crystal & system & method & remark & shortest Ti–Ti bond [angstrom] & longest Ti–Ti bond [angstrom] & Ti(surface)-Cl(adsorbate) bond distance [angstrom] & Ti(surface)-Si(adsorbate) bond distance [angstrom] \\
\hline
pristine Ti(0001) & surface Ti atom (bonded to 9 Ti, and to Cl and Si of the adsorbate; 0.1 Å above the adsorbate-free surface's top heavy atom) beside reacted SiMe3Cl (split into C3H7Si (on Ti), 2 × H (on Ti) and Cl (on Ti)), adsorbed at an areal density of 0.84/nm² & r2SCAN+rVV10 & other products may be lower & 2.77 & 3.06 & 2.54 & 3.06 \\